Compound & Space group & System & Method & D(E) averaged from about 0.4 eV below to about 0.4 eV above EF [states/eV per atom] \\
\hline
Ti2Pd2Au2InAl & P-4m2 & neutral Au-on-In antisite, 32-atom cell & BEEF-vdW & 0.660 \\
In5AuLa & P4/mmm & neutral antisite lanthanum on the gold sublattice (La_Au), calculated in a cell of 28 atoms & vdW-DF-C09 & 0.521 \\
IrMgSrGe2 & I-4m2 & antimony substitutional on germanium (Sb_Ge), 1-in-10 replacement & HSE06 & 0.429 \\
Sn3Rh4Sb & Pm & neutral boron at an interstitial site (B_i), calculated in a cell of 32 atoms & vdW-DF-C09 & 0.353 \\